Calculated properties

Q: What does DFT (r2SCAN) give for the Au_{In}[0] defect (site 4 of 4) in Au5Ag3In6Sn2 (space group Pmm2) (32-atom host supercell)?
A: The average nearest-neighbor outward relaxation at the defect site is -0.060 Å and the maximum displacement of a host atom from its unrelaxed position is 0.348 Å.

Task: estimate the DFT (r2SCAN) result for a neutral C vacancy (site 3 of 4) in Hf2Zr5C7 (space group R-3m) (42-atom cell).
Answer: average nearest-neighbor outward relaxation at the defect site 0.113 Å and maximum displacement of a host atom from its unrelaxed position 0.116 Å

Q: What does DFT (r2SCAN) give for the v_{O}[0] defect (site 2 of 2) in BaMoO3 (space group R-3m) (30-atom host supercell) (remark: doubtful)?
A: The average nearest-neighbor outward relaxation at the defect site is -0.119 Å and the maximum displacement of a host atom from its unrelaxed position is 0.248 Å.

Task: estimate the DFT (r2SCAN) result for the v_{Ti}[0] defect in Ba3Ti2O6 (space group I4/mmm) (44-atom host supercell).
Answer: average nearest-neighbor outward relaxation at the defect site 0.281 Å and maximum displacement of a host atom from its unrelaxed position 0.401 Å

Q: What does r2SCAN+D3(BJ) give for the Ti_{Hf}[0] defect in HfTiS2Se2 (space group C2/m) (36-atom host supercell)?
A: The average nearest-neighbor outward relaxation at the defect site is -0.083 Å and the maximum displacement of a host atom from its unrelaxed position is 0.088 Å.

Q: What does DFT (r2SCAN) give for a neutral Ta vacancy in TaFe4Au (space group F-43m) (24-atom cell)?
A: The average nearest-neighbor outward relaxation at the defect site is -0.013 Å and the maximum displacement of a host atom from its unrelaxed position is 0.063 Å.

Q: What does DFT (r2SCAN) give for the I_{Mg}[0] defect in Li2MgI4 (space group Cmmm) (42-atom host supercell)?
A: The average nearest-neighbor outward relaxation at the defect site is 0.360 Å and the maximum displacement of a host atom from its unrelaxed position is 0.369 Å.

Task: estimate the DFT (r2SCAN) result for the Zr_{Sr}[0] defect in Sr2Ag2ZrS5 (space group C2/m) (30-atom host supercell).
Answer: average nearest-neighbor outward relaxation at the defect site -0.265 Å and maximum displacement of a host atom from its unrelaxed position 0.413 Å

Q: What does DFT (r2SCAN) give for the Ag_{In}[0] defect in Au4Ag5InSn2 (space group P3m1) (48-atom host supercell)?
A: The average nearest-neighbor outward relaxation at the defect site is -0.012 Å and the maximum displacement of a host atom from its unrelaxed position is 0.026 Å.

Task: estimate the DFT (r2SCAN) result for the v_{Pt}[0] defect in SrLaPt2P2 (space group P-3m1) (24-atom host supercell).
Answer: average nearest-neighbor outward relaxation at the defect site 0.090 Å and maximum displacement of a host atom from its unrelaxed position 0.093 Å

Q: What does DFT (r2SCAN) give for the v_{As}[0] defect in Y10Ga3As3 (space group P-62m) (32-atom host supercell)?
A: The average nearest-neighbor outward relaxation at the defect site is 0.019 Å and the maximum displacement of a host atom from its unrelaxed position is 0.127 Å.

Task: estimate the DFT-PBEsol result for the Zn_{Fe}[0] defect (14-fold site) in Fe8Zn (space group I4/mmm) (27-atom host supercell).
Answer: average nearest-neighbor outward relaxation at the defect site 0.011 Å and maximum displacement of a host atom from its unrelaxed position 0.049 Å